Computed values

Formula; Symmetry; System; Theory; Result
CuCs2BrCl6; No. 139; (100)-oriented surface, 11.2 Å slab; LDA; CBM depth below vacuum 6.3 eV
3R-InCuO2; -; gold replacing indium (AuIn), sublattice concentration 1/7; LDA+U; "total magnetization of the cell 2 Bohr magnetons; max. atomic spin moment ms 0.745 Bohr magnetons"